Calculations on the reaction Ge-Se + HCl → Ge-Cl + H-Se of one molecule with one Ge-Se bond in amorphous GeSe (at one 2.55 Å bond picked for a low transition state, with the attacked Ge bonded to 2 Se, and the leaving Se to 2 Ge at an angle of 107° to the bond, before the molecule comes) with r2SCAN+rVV10 (remark: a learned potential made the glass) yield a Bader charge of the attacked Ge of 0.72 e and a Bader charge of the leaving Se of -0.62 e.

With r2SCAN+rVV10, we obtain for the reaction Ge-S + H2S → Ge-SH + H-S of one molecule with one Ge-S bond in GeS2 (amorphous) (at one 2.22 Å bond picked as typical, with the attacked Ge bonded to 4 S, and the leaving S to 2 Ge at an angle of 106° to the bond, at the transition state) (remark: a learned potential made the glass) a Bader charge of the attacked Ge of 1.36 e, a Bader charge of the leaving S of -0.69 e, a Bader charge of the molecule's S of -0.26 e and a Bader charge of the transferred H of 0.24 e.